Relaxed structures from a DFT study of Ti on S's site in free-standing monolayer 1T-HfS2

They can include metastable forms and reference structures, such as a clean host or a free molecule. Learned potentials proposed many of the starting structures, and made any amorphous part.

A slab (Hf36S71Ti, charge +1, net moment 3 μB), relaxed in r2SCAN+rVV10:
108
Lattice="21.7999 0 0 -10.8999 18.8793 0 0 0 19" pbc="T T F"
S 1.958 1.098 7.691
S 19.841 1.097 7.689
S 10.9 16.569 7.795
S 0 4.227 7.915
S 5.524 1.098 8.049
S 16.274 1.099 8.048
S 3.7 4.222 8.035
S 18.099 4.221 8.036
S -7.253 16.745 8.002
S 7.251 16.744 7.998
S -1.844 7.351 8.097
S 1.843 7.351 8.097
S -0.001 10.485 8.139
S -5.459 13.607 8.137
S -1.821 13.629 8.149
S 1.819 13.628 8.148
S 5.457 13.606 8.134
S 9.086 13.573 8.112
S 12.713 13.576 8.115
S -3.618 16.787 8.116
S 3.615 16.787 8.114
S 9.1 1.078 8.179
S 12.698 1.079 8.179
S 7.289 4.213 8.199
S 10.9 4.21 8.242
S 14.511 4.213 8.2
S 5.475 7.337 8.187
S 9.093 7.336 8.25
S 16.323 7.338 8.188
S -3.654 10.478 8.164
S 3.653 10.477 8.163
S 7.281 10.466 8.204
S 10.9 10.458 8.22
S 14.518 10.467 8.206
S -0.001 16.797 8.155
S 12.707 7.336 8.251
Hf 10.9 18.871 8.725
Hf 1.822 3.13 9.236
Hf 19.98 3.128 9.237
Hf 3.665 0.009 9.312
Hf 18.134 0.01 9.307
Hf 9.1 15.735 9.415
Hf 12.697 15.735 9.418
Hf 0 6.288 9.469
Hf -5.449 15.729 9.518
Hf 5.448 15.729 9.515
Hf 10.9 0.001 9.615
Hf 5.447 3.15 9.562
Hf 16.351 3.152 9.562
Hf -3.623 6.288 9.563
Hf 3.624 6.289 9.564
Hf -1.817 9.435 9.569
Hf 1.815 9.436 9.567
Hf 5.451 9.436 9.628
Hf 16.348 9.436 9.629
Hf -3.636 12.582 9.588
Hf -0.001 12.583 9.581
Hf 3.635 12.582 9.586
Hf 7.27 12.589 9.602
Hf 10.898 12.585 9.599
Hf 14.529 12.589 9.606
Hf -1.817 15.729 9.573
Hf 1.815 15.729 9.572
Hf -3.626 18.877 9.561
Hf 3.625 18.877 9.56
Hf 9.082 3.148 9.66
Hf 12.717 3.147 9.662
Hf 7.265 6.294 9.663
Hf 10.9 6.292 9.703
Hf 14.535 6.294 9.665
Hf 9.083 9.439 9.677
Hf 12.716 9.44 9.677
S -9.256 18.022 10.646
S 9.25 18.015 10.643
S 3.464 2.049 10.834
S 18.338 2.046 10.834
S -1.761 5.094 10.854
S 1.76 5.094 10.854
S -7.321 14.761 10.941
S 7.319 14.76 10.938
S 10.898 14.786 10.921
S -5.547 17.868 10.896
S 5.546 17.867 10.893
S 7.206 2.075 11.029
S 14.594 2.074 11.029
S 5.393 5.205 11.031
S 16.407 5.205 11.032
S 0 8.326 10.969
S -3.603 8.352 11.023
S 3.602 8.353 11.022
S -1.816 11.524 11.015
S 1.815 11.524 11.014
S -5.449 11.552 11.043
S 5.448 11.552 11.041
S -3.664 14.705 10.996
S 0 14.685 11.013
S 3.663 14.705 10.994
S -1.843 17.825 11.021
S 1.842 17.825 11.02
S 10.899 2.078 11.084
S 9.063 5.23 11.114
S 12.736 5.23 11.115
S 7.245 8.391 11.096
S 10.899 8.402 11.124
S 14.554 8.391 11.097
S 9.085 11.579 11.064
S 12.713 11.578 11.066
Ti -0.013 0.959 11.311

A slab (Hf36S71Ti, charge +1, net moment 1 μB), relaxed in r2SCAN+rVV10:
108
Lattice="21.7999 0 0 -10.8999 18.8793 0 0 0 19" pbc="T T F"
S 19.91 1.001 7.622
S 1.85 1.094 7.789
S 0.057 4.2 7.777
S 18.044 4.228 7.821
S 10.866 16.673 7.821
S 16.275 1.063 7.89
S 3.755 4.265 7.892
S -1.836 7.344 7.935
S 7.247 16.721 7.872
S -7.276 16.769 7.934
S 5.481 1.081 7.978
S 9.085 1.073 8.042
S 12.687 1.07 8.018
S 14.48 4.213 7.995
S 16.317 7.341 8.006
S 1.862 7.352 7.97
S -3.658 10.483 8.005
S -0.001 10.487 7.994
S 3.655 10.479 8.034
S 14.51 10.476 8.045
S -5.468 13.622 8.009
S -1.828 13.631 8.012
S 1.813 13.625 8.013
S 5.453 13.604 8.013
S 9.071 13.578 7.998
S 12.701 13.611 8.005
S -3.637 16.784 7.999
S -0.012 16.788 8.014
S 3.613 16.771 7.975
S 7.288 4.218 8.067
S 10.891 4.211 8.081
S 5.482 7.348 8.065
S 9.088 7.343 8.107
S 12.696 7.34 8.081
S 7.276 10.472 8.074
S 10.889 10.473 8.074
Hf 19.953 3.158 8.946
Hf 10.896 18.856 8.964
Hf 1.978 3.238 9.115
Hf 7.234 18.863 9.164
Hf 16.301 3.164 9.336
Hf -0.004 6.304 9.317
Hf 9.072 15.679 9.325
Hf -7.257 18.868 9.331
Hf 18.152 6.291 9.384
Hf -1.83 9.437 9.408
Hf 1.807 9.452 9.426
Hf -3.647 12.581 9.449
Hf -0.013 12.586 9.444
Hf -5.464 15.726 9.413
Hf -1.825 15.727 9.448
Hf 1.807 15.73 9.435
Hf 5.436 15.73 9.395
Hf 12.702 15.73 9.387
Hf -3.628 18.866 9.432
Hf 3.62 18.87 9.398
Hf 5.514 3.141 9.472
Hf 9.109 3.147 9.512
Hf 12.713 3.143 9.499
Hf 3.66 6.35 9.467
Hf 7.285 6.303 9.543
Hf 10.907 6.298 9.545
Hf 14.525 6.299 9.49
Hf 9.093 9.444 9.543
Hf 12.717 9.439 9.515
Hf 16.337 9.436 9.465
Hf 5.464 9.457 9.505
Hf 3.625 12.59 9.455
Hf 7.258 12.582 9.49
Hf 10.906 12.578 9.485
Hf 14.521 12.585 9.464
Hf -0.001 18.874 9.464
S 3.505 2.119 10.743
S 18.288 2.095 10.698
S -1.767 5.051 10.658
S 1.769 5.128 10.735
S 9.134 17.931 10.692
S -9.222 17.966 10.671
S 16.4 5.197 10.84
S -0.013 8.321 10.821
S 7.288 14.744 10.845
S 10.877 14.753 10.843
S -5.515 17.853 10.829
S 5.533 17.878 10.768
S 7.239 2.075 10.916
S 10.908 2.079 10.938
S 14.596 2.083 10.851
S 5.414 5.226 10.914
S -3.609 8.335 10.855
S 3.599 8.38 10.91
S 14.556 8.384 10.935
S -5.451 11.538 10.896
S -1.823 11.511 10.869
S 1.804 11.524 10.881
S 5.436 11.555 10.925
S 9.083 11.572 10.942
S 12.721 11.563 10.929
S -7.304 14.731 10.857
S -3.661 14.693 10.873
S -0.004 14.68 10.88
S 3.648 14.705 10.87
S -1.836 17.826 10.889
S 1.841 17.829 10.872
S 9.083 5.231 10.972
S 12.745 5.229 10.95
S 7.253 8.4 10.971
S 10.911 8.399 10.976
Ti 20.448 1.315 11.378

A slab (Hf36S71Ti, charge +2, net moment 2 μB), relaxed in HSE06:
108
Lattice="21.8967 0 0 -10.9484 18.9631 0 0 0 19" pbc="T T F"
S 0 4.289 7.596
S 1.808 0.987 7.74
S 20.089 0.987 7.74
S 3.75 4.297 7.786
S 18.146 4.297 7.786
S 5.489 1.065 7.913
S 16.407 1.066 7.913
S -1.888 7.413 7.856
S 1.888 7.413 7.855
S 0 10.553 7.947
S 10.949 16.714 7.875
S 7.315 16.805 7.949
S 9.13 1.076 7.994
S 12.767 1.076 7.993
S 7.322 4.244 8.003
S 10.948 4.242 8.048
S 14.575 4.244 8.003
S 5.534 7.41 7.992
S 16.363 7.41 7.993
S -3.688 10.543 7.998
S 3.688 10.543 7.998
S -5.499 13.677 8.019
S -1.837 13.7 7.987
S 1.837 13.7 7.986
S 5.499 13.677 8.019
S -7.315 16.805 7.95
S -3.654 16.854 7.973
S 0 16.867 7.988
S 3.654 16.854 7.973
S 9.137 7.39 8.085
S 12.76 7.39 8.086
S 7.323 10.53 8.075
S 10.948 10.527 8.111
S 14.574 10.53 8.076
S 9.136 13.661 8.056
S 12.761 13.662 8.057
Hf 1.86 3.167 8.894
Hf 20.035 3.167 8.894
Hf 0 6.383 9.093
Hf 10.949 18.786 9.084
Hf 3.715 6.356 9.298
Hf 18.182 6.356 9.298
Hf -7.287 18.951 9.286
Hf 7.287 18.951 9.285
Hf 7.302 0.001 9.386
Hf 10.948 0.003 9.426
Hf 14.594 0.001 9.385
Hf 5.483 3.161 9.358
Hf 16.412 3.161 9.358
Hf -1.83 9.513 9.37
Hf 1.83 9.513 9.37
Hf -3.648 12.655 9.432
Hf 0 12.658 9.398
Hf 3.648 12.655 9.431
Hf -9.091 15.755 9.45
Hf -5.463 15.803 9.405
Hf -1.821 15.81 9.416
Hf 1.821 15.81 9.415
Hf 5.463 15.803 9.404
Hf 9.091 15.755 9.448
Hf 9.127 3.16 9.451
Hf 12.769 3.16 9.451
Hf 7.324 6.321 9.488
Hf 10.948 6.322 9.522
Hf 14.573 6.322 9.488
Hf -5.48 9.5 9.487
Hf 5.481 9.5 9.487
Hf 9.127 9.481 9.548
Hf 12.769 9.481 9.548
Hf 7.295 12.629 9.495
Hf 10.948 12.628 9.536
Hf 14.602 12.629 9.496
S 3.455 2.161 10.615
S 18.442 2.16 10.614
S -1.736 5.152 10.621
S 1.736 5.152 10.62
S 0 8.327 10.71
S -9.204 18.018 10.705
S 9.203 18.017 10.704
S 7.235 2.109 10.83
S 14.661 2.109 10.83
S 5.394 5.246 10.813
S 16.502 5.246 10.814
S -3.604 8.374 10.814
S 3.604 8.374 10.813
S -1.811 11.566 10.836
S 1.811 11.566 10.835
S 0 14.749 10.844
S -1.846 17.922 10.842
S 1.846 17.922 10.842
S -5.531 17.954 10.792
S 5.531 17.954 10.791
S 10.948 2.1 10.878
S 9.103 5.245 10.924
S 12.793 5.245 10.924
S 7.268 8.412 10.935
S 14.628 8.412 10.935
S -5.449 11.596 10.909
S 5.449 11.596 10.908
S -7.292 14.788 10.889
S -3.654 14.766 10.854
S 3.654 14.766 10.853
S 7.292 14.788 10.889
S 10.948 14.797 10.895
S 10.948 8.416 10.973
S 9.109 11.602 10.96
S 12.787 11.602 10.961
Ti 0 3.616 11.404

A slab (Hf36S71Ti, charge +2, net moment 2 μB), relaxed in HSE06:
108
Lattice="21.8967 0 0 -10.9484 18.9631 0 0 0 19" pbc="T T F"
S 1.948 1.104 7.609
S 19.954 1.105 7.623
S 10.935 16.646 7.705
S -0.007 4.238 7.814
S 3.75 4.266 7.93
S 18.148 4.267 7.918
S -7.294 16.823 7.898
S 7.305 16.826 7.941
S 5.554 1.12 7.962
S 16.347 1.111 7.965
S -1.86 7.387 8.004
S 1.864 7.389 8.013
S 12.763 13.601 8.015
S -5.483 13.66 8.035
S -3.628 16.868 8.017
S 3.644 16.863 8.04
S 9.143 1.094 8.102
S 12.757 1.09 8.102
S 7.322 4.24 8.142
S 14.562 4.24 8.122
S 5.51 7.375 8.131
S 16.386 7.371 8.108
S -3.672 10.521 8.073
S 0.006 10.535 8.052
S 3.68 10.527 8.097
S 14.575 10.501 8.125
S 9.124 13.624 8.052
S -1.821 13.69 8.054
S 1.838 13.691 8.069
S 5.494 13.668 8.075
S 0.008 16.876 8.07
S 10.941 4.236 8.181
S 9.13 7.369 8.203
S 12.753 7.368 8.189
S 7.318 10.514 8.155
S 10.941 10.497 8.162
Hf 10.954 18.933 8.613
Hf 1.883 3.198 9.089
Hf 19.995 3.2 9.097
Hf 3.707 0.012 9.201
Hf 18.195 0.023 9.227
Hf 12.771 15.739 9.283
Hf 9.139 15.76 9.338
Hf -0.002 6.329 9.353
Hf -5.462 15.791 9.401
Hf 5.472 15.799 9.442
Hf 10.949 -0.001 9.527
Hf 5.497 3.172 9.494
Hf 16.389 3.174 9.479
Hf -3.655 6.346 9.479
Hf 3.65 6.343 9.491
Hf -5.476 9.483 9.542
Hf -1.82 9.486 9.47
Hf 1.822 9.487 9.483
Hf -7.287 12.626 9.511
Hf -3.643 12.638 9.483
Hf 0.003 12.643 9.492
Hf 3.648 12.642 9.513
Hf 10.948 12.608 9.54
Hf -1.819 15.797 9.473
Hf 1.825 15.799 9.488
Hf -3.629 18.956 9.467
Hf 3.631 18.959 9.476
Hf 9.129 3.162 9.598
Hf 12.762 3.165 9.587
Hf 7.301 6.326 9.619
Hf 14.591 6.327 9.596
Hf 5.476 9.484 9.569
Hf 9.121 9.472 9.629
Hf 12.774 9.472 9.613
Hf 7.293 12.634 9.552
Hf 10.947 6.321 9.651
S -9.274 18.065 10.53
S 9.329 18.135 10.551
S 3.443 2.053 10.717
S 18.417 2.081 10.712
S -1.77 5.111 10.74
S 1.76 5.105 10.741
S -7.352 14.824 10.825
S 10.969 14.857 10.822
S -5.576 17.943 10.783
S 5.58 17.96 10.81
S 7.232 2.075 10.949
S 14.659 2.086 10.945
S 16.483 5.231 10.943
S -3.615 8.397 10.932
S -0.004 8.356 10.867
S 3.609 8.393 10.949
S -5.466 11.608 10.947
S -1.825 11.578 10.915
S 1.819 11.578 10.929
S -3.684 14.773 10.885
S -0.003 14.753 10.918
S 3.682 14.778 10.914
S 7.363 14.836 10.871
S -1.853 17.901 10.924
S 1.853 17.907 10.932
S 10.949 2.081 11.006
S 5.405 5.224 10.96
S 12.796 5.25 11.045
S 7.273 8.431 11.042
S 14.627 8.432 11.019
S 5.467 11.609 10.98
S 9.131 11.633 11.006
S 12.783 11.633 10.986
S 9.103 5.248 11.056
S 10.953 8.439 11.065
Ti 0.105 0.821 11.391

A slab (Hf36S71Ti, charge +2, net moment 4 μB), relaxed in HSE06:
108
Lattice="21.8967 0 0 -10.9484 18.9631 0 0 0 19" pbc="T T F"
S 1.896 1.102 7.665
S 20 1.102 7.666
S 10.949 16.589 7.694
S 0 4.206 7.841
S 5.549 1.113 7.944
S 16.348 1.113 7.945
S 3.784 4.288 7.89
S 18.112 4.289 7.89
S -7.298 16.811 7.912
S 7.298 16.812 7.913
S -1.862 7.386 7.997
S 1.862 7.386 7.997
S 0 10.533 8.033
S 9.131 13.617 8.038
S 12.766 13.617 8.038
S -5.489 13.662 8.043
S -1.83 13.687 8.042
S 1.829 13.687 8.042
S 5.489 13.662 8.043
S -3.636 16.858 8.006
S 0 16.87 8.044
S 3.637 16.858 8.006
S 9.142 1.091 8.073
S 12.754 1.091 8.073
S 7.332 4.243 8.108
S 14.564 4.243 8.107
S 5.514 7.378 8.103
S 16.382 7.378 8.103
S -3.677 10.523 8.069
S 3.677 10.523 8.069
S 7.322 10.509 8.125
S 14.574 10.509 8.125
S 10.948 4.24 8.151
S 9.138 7.373 8.177
S 12.759 7.373 8.177
S 10.948 10.501 8.154
Hf 10.948 18.807 8.682
Hf 1.969 3.234 9.061
Hf 19.926 3.235 9.059
Hf 3.699 0.008 9.199
Hf 18.198 0.008 9.2
Hf 0 6.326 9.346
Hf 9.12 15.752 9.343
Hf 12.776 15.752 9.343
Hf -5.463 15.794 9.41
Hf 5.464 15.794 9.411
Hf -3.63 18.951 9.44
Hf 3.631 18.951 9.44
Hf 5.53 3.167 9.477
Hf 16.366 3.168 9.477
Hf -3.665 6.367 9.48
Hf 3.665 6.367 9.48
Hf -5.482 9.492 9.54
Hf -1.819 9.489 9.458
Hf 1.819 9.489 9.459
Hf 5.482 9.492 9.54
Hf -7.293 12.63 9.52
Hf -3.646 12.64 9.482
Hf 0 12.643 9.474
Hf 3.646 12.64 9.482
Hf 7.293 12.63 9.521
Hf 10.948 12.617 9.54
Hf -1.82 15.796 9.46
Hf 1.821 15.796 9.46
Hf 0 18.958 9.497
Hf 9.139 3.162 9.562
Hf 12.757 3.162 9.562
Hf 7.31 6.331 9.59
Hf 10.948 6.325 9.629
Hf 14.587 6.331 9.59
Hf 9.125 9.477 9.61
Hf 12.771 9.477 9.609
S -9.274 18.066 10.551
S 9.276 18.067 10.552
S 3.487 2.08 10.695
S 18.41 2.081 10.695
S -1.784 5.116 10.723
S 1.783 5.116 10.724
S 10.948 14.842 10.839
S -5.567 17.952 10.78
S 5.567 17.952 10.78
S 7.25 2.076 10.927
S 14.646 2.076 10.927
S 5.419 5.229 10.934
S 16.477 5.23 10.934
S -3.615 8.404 10.93
S 0 8.357 10.853
S 3.615 8.404 10.93
S -1.82 11.577 10.906
S 1.82 11.577 10.906
S -7.337 14.817 10.852
S -3.675 14.773 10.884
S 0 14.753 10.899
S 3.675 14.773 10.884
S 7.337 14.818 10.853
S -1.851 17.904 10.902
S 1.85 17.904 10.902
S 10.948 2.079 10.978
S 9.106 5.245 11.027
S 12.79 5.245 11.027
S 7.272 8.431 11.016
S 14.624 8.431 11.015
S -5.462 11.606 10.951
S 5.462 11.606 10.951
S 9.118 11.626 10.99
S 12.779 11.626 10.99
S 10.948 8.435 11.052
Ti 0.002 0.841 11.335

A slab (Hf36S71Ti, charge +1, net moment 3 μB), relaxed in HSE06:
108
Lattice="21.8967 0 0 -10.9484 18.9631 0 0 0 19" pbc="T T F"
S 1.967 1.106 7.682
S 19.93 1.105 7.681
S 10.949 16.643 7.791
S 0.001 4.25 7.904
S 5.55 1.105 8.029
S 16.346 1.105 8.028
S 3.715 4.244 8.02
S 18.181 4.244 8.02
S -7.287 16.817 7.991
S 7.286 16.816 7.988
S -1.85 7.385 8.091
S 1.85 7.385 8.09
S 0 10.53 8.134
S 9.127 13.636 8.109
S 12.771 13.638 8.11
S -5.482 13.666 8.127
S -1.828 13.686 8.138
S 1.828 13.686 8.138
S 5.482 13.666 8.126
S -3.634 16.859 8.1
S 0 16.869 8.137
S 3.633 16.859 8.099
S 9.141 1.083 8.156
S 12.755 1.083 8.156
S 7.321 4.234 8.178
S 10.949 4.231 8.219
S 14.576 4.234 8.178
S 5.498 7.373 8.174
S 9.133 7.372 8.233
S 12.764 7.372 8.233
S 16.399 7.372 8.175
S -3.668 10.524 8.157
S 3.668 10.523 8.156
S 7.313 10.514 8.195
S 10.949 10.509 8.21
S 14.584 10.515 8.196
Hf -10.948 18.96 8.725
Hf 1.829 3.144 9.225
Hf 20.068 3.142 9.224
Hf 3.683 0.011 9.29
Hf 18.213 0.011 9.287
Hf 9.143 15.81 9.407
Hf 12.753 15.809 9.409
Hf 7.309 -0.002 9.537
Hf 5.472 3.166 9.538
Hf 16.423 3.167 9.537
Hf -3.639 6.316 9.547
Hf 0.001 6.314 9.458
Hf 3.641 6.317 9.547
Hf -5.472 15.799 9.502
Hf 5.472 15.798 9.501
Hf 3.64 18.961 9.536
Hf 10.948 0.001 9.588
Hf 9.123 3.163 9.633
Hf 12.773 3.163 9.633
Hf 7.298 6.322 9.641
Hf 14.599 6.323 9.643
Hf -1.824 9.477 9.56
Hf 1.824 9.477 9.559
Hf 5.476 9.479 9.616
Hf 16.421 9.478 9.617
Hf -7.303 12.645 9.593
Hf -3.651 12.637 9.576
Hf 0 12.638 9.57
Hf 3.651 12.637 9.575
Hf 7.303 12.646 9.592
Hf 10.948 12.641 9.588
Hf -1.824 15.799 9.554
Hf 1.824 15.799 9.553
Hf 10.949 6.322 9.678
Hf 9.123 9.481 9.66
Hf 12.773 9.482 9.661
S -9.289 18.102 10.625
S 9.286 18.099 10.623
S 3.49 2.058 10.807
S 18.409 2.056 10.806
S -1.77 5.114 10.838
S 1.771 5.116 10.839
S -7.35 14.826 10.925
S 7.35 14.826 10.924
S 10.948 14.852 10.908
S -5.567 17.95 10.87
S 5.567 17.95 10.868
S 7.242 2.086 11
S 14.655 2.086 10.999
S 5.42 5.228 11.007
S 16.477 5.227 11.008
S -3.621 8.388 11.007
S 0 8.362 10.956
S 3.621 8.388 11.006
S -5.472 11.602 11.028
S -1.823 11.576 11.001
S 1.823 11.576 11.001
S 5.472 11.603 11.027
S 9.126 11.628 11.049
S 12.77 11.628 11.049
S -3.678 14.772 10.976
S 0 14.753 10.992
S 3.678 14.772 10.975
S -1.849 17.907 10.993
S 1.849 17.907 10.993
S 10.948 2.089 11.052
S 9.105 5.253 11.086
S 12.791 5.253 11.086
S 7.279 8.426 11.075
S 10.948 8.436 11.101
S 14.618 8.426 11.076
Ti -0.007 0.96 11.319

A slab (Hf36S71Ti, net moment 4 μB), relaxed in HSE06:
108
Lattice="21.8967 0 0 -10.9484 18.9631 0 0 0 19" pbc="T T F"
S 19.977 0.999 7.675
S 1.92 1.1 7.868
S 0.087 4.272 7.868
S 18.126 4.265 7.886
S 10.933 16.726 7.885
S 16.366 1.072 8.01
S -1.833 7.397 8.037
S -7.283 16.838 8.037
S 7.287 16.798 8.01
S 5.512 1.087 8.094
S 12.754 1.071 8.147
S 3.678 4.23 8.072
S 14.56 4.226 8.126
S 1.872 7.39 8.093
S 16.385 7.385 8.108
S -3.664 10.537 8.122
S 0.012 10.54 8.119
S -5.479 13.682 8.122
S -1.823 13.697 8.14
S 1.832 13.691 8.15
S 5.479 13.671 8.146
S 9.116 13.657 8.125
S 12.763 13.658 8.108
S -3.639 16.864 8.119
S 3.639 16.85 8.105
S 9.128 1.074 8.168
S 7.3 4.228 8.192
S 10.938 4.223 8.195
S 5.487 7.369 8.191
S 9.117 7.371 8.22
S 12.751 7.371 8.188
S 3.669 10.529 8.167
S 7.301 10.522 8.194
S 10.934 10.518 8.188
S 14.578 10.524 8.151
S 0 16.865 8.15
Hf 0.006 0.009 9.008
Hf -1.815 3.162 9.009
Hf 18.248 0.001 9.288
Hf 1.833 3.165 9.365
Hf 16.425 3.175 9.449
Hf -0.007 6.321 9.427
Hf 9.137 15.798 9.448
Hf -7.302 18.957 9.427
Hf 14.6 -0.001 9.532
Hf -3.641 6.304 9.456
Hf -1.828 9.478 9.527
Hf -9.134 15.819 9.456
Hf -5.479 15.802 9.527
Hf 5.474 15.805 9.532
Hf 7.293 0 9.566
Hf 10.946 0 9.592
Hf 5.467 3.154 9.581
Hf 9.118 3.159 9.628
Hf 12.773 3.156 9.609
Hf 3.639 6.318 9.581
Hf 7.29 6.316 9.649
Hf 10.944 6.318 9.649
Hf 14.598 6.324 9.584
Hf 1.821 9.476 9.566
Hf 5.469 9.477 9.627
Hf 9.118 9.479 9.648
Hf 12.77 9.48 9.616
Hf 16.423 9.475 9.566
Hf -3.653 12.64 9.564
Hf -0.001 12.639 9.573
Hf 3.648 12.64 9.592
Hf 7.295 12.644 9.609
Hf 10.951 12.641 9.584
Hf 14.593 12.646 9.565
Hf -1.828 15.803 9.573
Hf 1.826 15.804 9.571
S -1.791 5.083 10.743
S -9.267 18.032 10.743
S 18.428 2.11 10.763
S 9.217 18.064 10.762
S 3.519 2.083 10.895
S 1.738 5.167 10.894
S 16.482 5.228 10.933
S -0.021 8.361 10.938
S 10.943 14.821 10.932
S -5.543 17.925 10.939
S 5.572 17.966 10.883
S 7.258 2.091 11.035
S 10.956 2.096 11.044
S 14.677 2.108 10.968
S 5.428 5.241 11.038
S 12.803 5.258 11.047
S -3.63 8.367 10.952
S 3.615 8.4 11.034
S 14.619 8.418 11.025
S -5.476 11.587 10.997
S -1.832 11.565 10.986
S 1.816 11.576 11.011
S 5.468 11.601 11.043
S 9.13 11.619 11.047
S 12.775 11.612 11.025
S 0 14.749 11.01
S -7.342 14.797 10.952
S -3.674 14.755 10.986
S 3.672 14.771 10.998
S 7.34 14.817 10.967
S -1.84 17.908 11.012
S 1.855 17.918 10.998
S 9.116 5.255 11.077
S 7.283 8.428 11.077
S 10.957 8.433 11.077
Ti 20.803 1.474 11.325

A slab (Hf36S71Ti, charge -1, net moment 1 μB), relaxed in r2SCAN+rVV10:
108
Lattice="21.7999 0 0 -10.8999 18.8793 0 0 0 19" pbc="T T F"
S 19.875 0.989 7.635
S 1.885 1.094 7.909
S 0.071 4.235 7.908
S 18.07 4.219 7.909
S 10.869 16.686 7.912
S 16.293 1.048 8.006
S 7.235 16.734 8.009
S 5.475 1.078 8.11
S 12.697 1.055 8.139
S 3.667 4.217 8.07
S 14.5 4.197 8.105
S -1.822 7.35 8.052
S 16.327 7.344 8.097
S 1.853 7.352 8.11
S -3.645 10.487 8.126
S 0.004 10.489 8.131
S 14.518 10.482 8.138
S -5.458 13.628 8.127
S -1.82 13.634 8.149
S 5.445 13.616 8.141
S 9.066 13.607 8.107
S 12.705 13.617 8.099
S -7.264 16.774 8.054
S -3.632 16.787 8.131
S 3.616 16.773 8.109
S 9.083 1.061 8.167
S 7.263 4.208 8.185
S 10.886 4.199 8.174
S 5.458 7.336 8.185
S 9.074 7.338 8.199
S 12.698 7.337 8.163
S 3.643 10.484 8.168
S 7.262 10.477 8.176
S 10.885 10.477 8.165
S 1.816 13.631 8.156
S -0.006 16.785 8.157
Hf 21.748 0.05 9.08
Hf 20.001 3.078 9.083
Hf 18.222 0.032 9.332
Hf 16.382 3.129 9.45
Hf 1.845 3.165 9.368
Hf 14.568 0.002 9.529
Hf 18.178 6.238 9.472
Hf -0.024 6.27 9.458
Hf -1.831 9.421 9.547
Hf -5.472 15.731 9.548
Hf 5.467 15.763 9.53
Hf 9.083 15.77 9.452
Hf 12.676 15.769 9.475
Hf -7.299 18.872 9.458
Hf 10.909 0.002 9.597
Hf 5.453 3.137 9.591
Hf 9.093 3.145 9.617
Hf 12.74 3.139 9.59
Hf 3.626 6.302 9.59
Hf 7.266 6.293 9.64
Hf 10.91 6.292 9.623
Hf 14.549 6.275 9.563
Hf 1.807 9.431 9.574
Hf 5.453 9.45 9.618
Hf 9.087 9.448 9.624
Hf 12.717 9.44 9.593
Hf 16.344 9.416 9.567
Hf -3.65 12.577 9.574
Hf -0.005 12.581 9.585
Hf 3.637 12.595 9.597
Hf 7.27 12.611 9.593
Hf 10.891 12.61 9.566
Hf 14.51 12.592 9.568
Hf -1.824 15.733 9.586
Hf 1.824 15.739 9.588
Hf -3.646 18.877 9.575
S 18.291 2.122 10.826
S -1.781 5.05 10.798
S 9.168 17.929 10.828
S -9.235 17.96 10.798
S 3.511 2.09 10.917
S 1.747 5.144 10.918
S 16.399 5.207 10.942
S 10.891 14.746 10.944
S 5.551 17.889 10.917
S 7.233 2.086 11.042
S 10.911 2.092 11.042
S 14.602 2.095 10.973
S 5.415 5.225 11.042
S 12.747 5.233 11.034
S -3.621 8.325 10.963
S -0.021 8.324 10.959
S 3.605 8.368 11.041
S 14.547 8.376 11.015
S -5.461 11.531 11.002
S -1.829 11.511 11.002
S 1.808 11.524 11.022
S 5.449 11.551 11.043
S 9.088 11.569 11.036
S 12.711 11.557 11.017
S -7.318 14.729 10.965
S -3.663 14.687 11.002
S -0.005 14.682 11.024
S 3.656 14.707 11.006
S 7.297 14.746 10.975
S -5.519 17.847 10.96
S -1.832 17.831 11.023
S 1.848 17.84 11.007
S 9.084 5.235 11.067
S 7.259 8.397 11.067
S 10.908 8.396 11.06
Ti 20.561 1.386 11.365
